an isolated Si⁰–Tl⁰ atom pair (lowest state found, E(AB) − E(A) − E(B)) was studied in scalar-relativistic r²SCAN (remark: not checked against measurements), where its E_int at R = 0.25 Å equals 10551.5 eV, its E_int at R = 0.3 Å equals 6774.3 eV, its E_int at R = 0.35 Å equals 4572.1 eV, its E_int at R = 0.4 Å equals 3192.5 eV, its E_int at R = 0.45 Å equals 2275.9 eV and its E_int at R = 0.5 Å equals 1654.4 eV.

Within scalar-relativistic LDA, an isolated Ge⁰–Ta⁰ atom pair (lowest state found, E(AB) − E(A) − E(B)) (remark: not checked against measurements; lacks spin-orbit coupling, which matters here) is found to have an E_int at R = 1.6 Å of 8.524 eV, an E_int at R = 1.8 Å of 0.352 eV, an E_int at R = 2 Å of -3.011 eV and an E_int at R = 2.2 Å of -4.058 eV.

an isolated Cu⁰–Ir⁰ atom pair (lowest state found, E(AB) − E(A) − E(B)) was studied in scalar-relativistic PBE0 (remark: not checked against measurements; lacks spin-orbit coupling, which matters here), where its E_int at R = 1 Å equals 155.8 eV, its E_int at R = 1.1 Å equals 95.46 eV, its E_int at R = 1.2 Å equals 58.69 eV, its E_int at R = 1.3 Å equals 36.06 eV, its E_int at R = 1.4 Å equals 22.00 eV and its E_int at R = 1.5 Å equals 13.19 eV.

Within scalar-relativistic ωB97M-V, an isolated S⁰–Fe⁰ atom pair (lowest state found, E(AB) − E(A) − E(B)) (remark: not checked against measurements) is found to have an E_int at R = 0.5 Å of 822.4 eV, an E_int at R = 0.6 Å of 477.0 eV, an E_int at R = 0.7 Å of 279.1 eV, an E_int at R = 0.8 Å of 158.7 eV, an E_int at R = 0.9 Å of 92.70 eV and an E_int at R = 1 Å of 56.78 eV.

Within scalar-relativistic PBE0, an isolated pair of neutral Zr and Hg atoms (lowest electronic state found, relative to the separate atoms) (remark: not checked against measurements) is found to have an E_int at R = 0.35 Å of 10753.3 eV, an E_int at R = 0.4 Å of 7404.5 eV, an E_int at R = 0.45 Å of 5181.2 eV, an E_int at R = 0.5 Å of 3686.9 eV, an E_int at R = 0.6 Å of 2012.6 eV and an E_int at R = 0.7 Å of 1177.6 eV.

Within scalar-relativistic CCSD(T), an isolated La⁰–Ta⁰ atom pair (lowest state found, E(AB) − E(A) − E(B)) (remark: not checked against measurements; lacks spin-orbit coupling, which matters here) is found to have an E_int at R = 1.8 Å of 5.753 eV, an E_int at R = 2 Å of -0.013 eV and an E_int at R = 2.2 Å of -2.235 eV.

an isolated pair of neutral Na and Al atoms (lowest electronic state found, relative to the separate atoms) was studied in scalar-relativistic LDA (remark: not checked against measurements), where its E_int at R = 0.1 Å equals 10684.7 eV, its E_int at R = 0.125 Å equals 7502.0 eV, its E_int at R = 0.15 Å equals 5545.0 eV, its E_int at R = 0.2 Å equals 3311.8 eV, its E_int at R = 0.25 Å equals 2101.5 eV and its E_int at R = 0.3 Å equals 1390.4 eV.

Within scalar-relativistic ωB97M-V, an isolated Zr⁰–In⁰ atom pair (lowest state found, E(AB) − E(A) − E(B)) (remark: not checked against measurements) is found to have an E_int at R = 0.3 Å of 11466.8 eV, an E_int at R = 0.35 Å of 7882.6 eV, an E_int at R = 0.4 Å of 5443.1 eV, an E_int at R = 0.45 Å of 3861.6 eV, an E_int at R = 0.5 Å of 2837.8 eV and an E_int at R = 0.6 Å of 1637.7 eV.